Computed values

MgAl2O4 spinel, Li incorporated on the Al sublattice
functional: r2SCAN
minimum Li–O interatomic distance in charge state -1: 1.93 Å
off-centre displacement of the Li atom at charge -1: 0.19 Å